Computed values

crystal, space group, system, theory, remark, result
α-quartz GeO2, -, "hafnium on the germanium site, charge +1, spin 1/2, about C1 symmetry, nucleus: O with 1 Ge at 1.85 Å and 1 Hf at 2.11 Å, with the most spin", HSE, -, p contribution to the site's PAW-sphere spin magnetisation 0.686 electrons
"bare tetragonal SrTiO3(001), TiO2-ended", -, "ordered monolayer of the phosphonic acid C8H19O3P (R-PO(OH)2 → RPO3H* + H*, R = octyl, H* on a surface anion), molecular coverage 2.2 nm⁻², 2 per periodic cell", r2SCAN+rVV10 on rev-vdW-DF2 geometries, this kind of calculation missed its lab check; such changes were mostly too negative, "change in work function after coating, taken as the vacuum-level step with band bending neglected -0.60 eV"
rutile TiO2, P42/mnm, "rhodium on the titanium site, N↑ − N↓ equivalent to 1 μB at q = 0 and 0 μB at q = -1", DD-r2SCAN, "depends on the cell's size; such barriers missed their lab check, and real ones can be far lower", "electron capture barrier E_b (classical, CCD, initial charge state q = 0) 0.91 eV; nonradiative electron capture barrier in the Marcus approximation, charge state 0 before capture 0.87 eV"
"HI* + * → H* + I* on Al-terminated Ni2Al3(10-11), with * a surface site", -, -, r2SCAN+rVV10//rev-vdW-DF2, not checked against measurements, reaction energy for separately adsorbed reactants and products -2.44 eV